Simulation summary

According to r2SCAN+rVV10, substitutional tantalum at the Hf site in the 180° polarization domain wall lying on (010) in Pca2_1 HfO₂ (Pbca-like wall, tetragonal mode reversed, polar layers in registry, charge state +1, defect at (0, 0, 0) in the nonpolar parent cell, one defect per 53 Å² of wall, wall motion with O passing through the cation plane) (remark: not checked against measurements) has a domain-wall motion barrier without the defect, for the same wall area of 0.826 eV.
At the r2SCAN ΔSCF on HSE06 geometries level, an O atom (bonded to 2 Si at 1.60 to 1.62 Å with an angle of 143°; 3.8 Å from the defect's centre; 0.1 Å into the Si from the interface) at N on Si's site with added H (charge 0; 3.5 Å into the Si from the interface) in a stack of Si(001)–SiO₂ interface (remark: atoms' shifts narrowly missed their lab check; one small model of the interface) shows a change in the same atom's O 1s binding energy on introducing the defect of -0.04 eV.
According to r2SCAN ΔSCF on r2SCAN+rVV10 geometries, a Cl atom (in C2H6ClSi; bonded to Si, and to Rh of the surface) of reacted SiMe2Cl2 (split into C2H6ClSi (on Rh) and Cl (on Rh)) on pristine rhodium (111) substrate (surface coverage 1.01 nm⁻²) (remark: not checked against measurements; other products may be lower) has a core-level Cl 2p3/2 binding-energy shift (relative to Cl bonded to Si in gaseous SiMe2Cl2, after adding the adsorbate-free surface's work function) of -1.88 eV, an initial-state part of the Cl 2p3/2 shift (relative to Cl bonded to Si in gaseous SiMe2Cl2, after adding the adsorbate-free surface's work function) of 1.05 eV and a final-state (screening) part of the Cl 2p3/2 shift (relative to Cl bonded to Si in gaseous SiMe2Cl2, after adding the adsorbate-free surface's work function) of -2.93 eV.
At the transition-state theory on rev-vdW-DF2//r2SCAN+rVV10 level, the reaction 2 CH3SO3* → C2H6SO3* + SO3* at a full inhibitor layer of methanesulfonic acid (bound by MeSO3H → CH3SO3* + ½ H2; 5.4 per nm²) on clean (111) surface of copper (1.48 nm² surface unit cell) (remark: r2SCAN+rVV10 missed its lab check on layers' densities and losses; with estimated vibrations) shows a log10 of the forward rate coefficient in s⁻¹ at 250 °C of -3.6.